{"compound": "LiAlSi2As4", "space_group": "I-4", "method": "r2SCAN", "net magnetization [μB/atom]": 0.0}
{"compound": "RaHfO3", "space_group": "Pm-3m", "system": "temperature: 300", "method": "HSE06", "HSE06 κph(300 K) along the crystallographic c axis from the Peierls–Boltzmann equation [W m-1 K-1]": 12.42}